According to DFT (PBEsol), the band of the bend of OH bonded to Al and Hf (mixed with the Al-C stretch of CH2 bonded to Al and C; the lower in wavenumber of 2 such; one mode per cell) at the reacting site after the step O-H* + AlEt3 → O-AlEt2* + C2H6 on hydroxylated monoclinic HfO2(-111), with 2.3 terminal OH and 2.3 bridging OH per nm² (1.3 nm² cell) (remark: not checked against measurements; the product may have lower forms; rough, from few k-points) has an IR intensity per cell summed over both in-plane directions of 31 km/mol.
According to ωB97M-V/C-PCM//B3LYP-D4, Hf-O bond scission by aqueous OH⁻ in Hf(OSiH3)2(OH)-OSiH3 (a model cluster for Hf silicate) (1 M etchant, +3 explicit H2O, hydrolytic cleavage) (remark: this method missed its lab check; the metal has fewer neighbors than in many solids, so may react far more easily than its film; the metal may hold too few waters; ωB97M-V's barriers on metals are below measured ones; forms with a further bridge, which can be much lower, were left out) has a Δ‡G at 25 °C (greatest increase from the reactants or any preceding local minimum) of 71.1 kJ/mol and a log10 of the per-bond transition state theory rate in s⁻¹ at 25 °C in 1 M etchant of 0.3.
According to ωB97X-D3(BJ), the reactant adduct in the vapor-phase protolysis step NbI5 + H2O2 → Nb(OOH)I4 + HI (in the singlet electronic state) has a length of the Nb–I bond that is cleaved in the reaction of 2.71 Å, a niobium-iodine bond order from Mayer analysis for the bond that the reaction breaks of 1.12, a length of the H–O bond that is cleaved in the reaction of 0.98 Å, a hydrogen-oxygen bond order from Mayer analysis for the bond that the reaction breaks of 0.92, a d(Nb–O) for the bond formed by the reaction of 2.42 Å and a Mayer bond order (MBO) of the Nb–O bond created during the reaction of 0.33.
According to HSE06 hybrid DFT, nickel incorporated on the boron sublattice (Ni_B) in boron nitride [F-43m] (spin-polarized, total moment 3 μB at charge state 0 and 2 μB at charge state -1) has a ΔQ in the one-dimensional configuration coordinate diagram (0/-1) of 0.70 amu^½ Å and a peak atomic displacement for the 0/-1 charge-state pair of 0.09 Å.
At the r²SCAN on HSE06 geometries level, oxygen incorporated on the phosphorus sublattice neighboring interstitial hydrogen (O_P–H_i) in zinc-blende gallium phosphide (charge +1, spin 1/2, about Cs symmetry, nucleus: P with 4 Ga at 2.33 to 2.36 Å, 2.33 Å from the atom with the most spin, mean of 2 alike) (remark: this charge is never the stable one) shows an integrated spin magnetization in the atom's Voronoi volume of 0.051 electrons.
According to r²SCAN molecular dynamics, one impact of a neutral 50 eV Ar atom on α-quartz SiO2(0001) with 9.7 geminal silanols per nm² after 6.3 OH per nm² were exchanged for F (incident along the normal, aimed at a point 0.1 Å from the highest Si atom, on a line that passes 1.10 Å from F 0.1 Å above the top and 1.50 Å from O 0.4 Å below the top, slab at 0 K, depths below the host's highest atom, negative above it) (remark: one trajectory, not a mean) has a kinetic energy of the impinging particle at a simulation time of 27.9 fs of 3.21 eV, a kinetic energy of the impinging particle at a simulation time of 47 fs of 2.22 eV, a kinetic energy of the impinging particle at a simulation time of 68 fs of 1.55 eV, a kinetic energy of the impinging particle at a simulation time of 92 fs of 1.27 eV, a kinetic energy of the impinging particle at a simulation time of 141.5 fs of 1.31 eV and a kinetic energy of the impinging particle at a simulation time of 165.5 fs of 1.30 eV.
At the HSE06 hybrid DFT level, carbon incorporated on the oxygen sublattice neighboring a missing oxygen atom (C_O–v_O) in monoclinic gallium oxide (at O sites with 3 Ga neighbors (average 1.91 Å) and 4 Ga neighbors (average 2.01 Å), spin moment 1 μB in the +1 charge state and 0 μB in the 0 charge state, with the 0 charge state in a metastable structure) (remark: one charge is never the lowest (negative U); such values missed their lab check) shows a relaxation energy in charge state +1, from the equilibrium geometry of charge state 0 of 1.52 eV, a S (q = +1, from the q = 0 geometry) of 49, a ħω_eff, charge state q = +1, along the +1/0 configuration coordinate of 27 meV, a relaxation energy in charge state 0, from the equilibrium geometry of charge state +1 of 1.08 eV, a S (q = 0, from the q = +1 geometry) of 36 and a ħω_eff, charge state q = 0, along the +1/0 configuration coordinate of 24 meV.
According to RPBE//rev-vdW-DF2, the conversion of surface-bound WCl5 and Si(CH3)3 into surface-bound WCl4 and SiCl(CH3)3 on W(110) (remark: only an estimate, as no saddle converged) has a transition-state energy relative to the separately adsorbed reactants of 2.07 eV.
At the transition-state theory on r²SCAN+rVV10 level, a single Co adatom on Ru(0001) with Ti in a quarter of its top layer (remark: not checked against measurements; the added element's arrangement is assumed) shows a rate constant k_hop(25 °C) per path, easiest direction of 46 s⁻¹, a rate constant k_hop(100 °C) per path, easiest direction of 7200 s⁻¹, a rate constant k_hop(250 °C) per path, easiest direction of 2.3e+06 s⁻¹ and a rate constant k_hop(400 °C) per path, easiest direction of 5.5e+07 s⁻¹.
At the r2SCAN meta-GGA level, Sn on Si's site at the threading edge (a-type) dislocation in SiC [P63mc] (4H polytype, Burgers vector 1/3⟨11-20⟩, line along [0001], glide plane (1-100), lowest core structure found, one defect per 10.1 Å of line) (remark: this method missed its lab check in Si; may not be converged with the cell's size; a better reconstructed core would probably bind less) shows a defect–dislocation binding energy at EF = EV + 0.69 eV, positive for attraction of 2.47 eV and a defect–dislocation binding energy at EF = EV + 1.38 eV, positive for attraction of 2.47 eV.
At the optB88-vdW//rev-vdW-DF2 level, adsorbed Rh(CH2CHCH2)(CO)2 on RhAl(110) (mixed Al/Rh termination, CH2CHCH2 precoverage 2.0 nm⁻²) (slab cell with a surface area of 1.01 nm²) (remark: the same calculation in rev-vdW-DF2 missed its lab check on clean surfaces) shows an adsorbate binding energy (negative = attractive) of -2.79 eV and a coverage-induced change in adsorption energy from the clean surface (positive if weaker) of 0.11 eV.
According to RPBE ΔSCF on r²SCAN+rVV10 geometries, an O atom (bonded to H and S) of intact adsorbed MeSO3H on bare Co(0001) surface (adsorption density 1.19 nm⁻²) (remark: its lab check passed, but had no case like this; at best metastable, as a reacted form is lower) has an O 1s core-level binding energy relative to EF (calibrated against one experimental peak) of 533.09 eV.
According to r²SCAN+rVV10, N2 on freestanding 1L-WS2 (intact molecule, surface coverage 0.72 nm^-2) has a minimum non-bonding separation of adsorbate N from surface S of 3.61 Å and a largest change in N–N bond distance upon adsorption of 0.001 Å.
According to r²SCAN with semicore states, an O atom (bonded to 2 Ga and 2 Zn at 1.92 to 2.14 Å) (the lower in coupling of 2 such) in amorphous Ga-Zn oxide (Ga:Zn = 1:1) (defect-free, quenched sample 4) (remark: such values missed their lab check; a learned potential made the glass) has a ¹⁷O quadrupolar coupling constant C_Q of 1.63 MHz.
At the DD-r²SCAN + one-dimensional multiphonon theory with HSE06 coupling level, interstitial molybdenum (Mo_i) in alpha-alumina [R-3c] (spin-polarized, total moment 2 μB at charge state +2 and 1 μB at charge state +1) (remark: from an extrapolated curve; other routes probably dominate; such values missed their lab check badly, and real capture can be far faster) shows an electron-capture cross section of the +2 charge state at 300 K, direct multiphonon process of 1.3e-23 cm².
According to r2SCAN meta-GGA, In at the Σ9 (114)[1-10] symmetric tilt grain boundary in fcc Cu (one solute atom per 1.08 nm²) (remark: this method missed its lab check) has a solute binding energy at the most stable site relative to a substitutional site in bulk Cu, negative if bound of -0.62 eV.